Calculated properties

AM05 predicts that a trigonal CaAlSiH(11-20) slab (P3m1) (10.3 Å thick layer) has an EA of 3.68 eV. r2SCAN+D3(BJ) gives a two-dimensional structure of trigonal MnS2O6F2 (P-3) (1L nanosheet) an EA of 2.33 eV.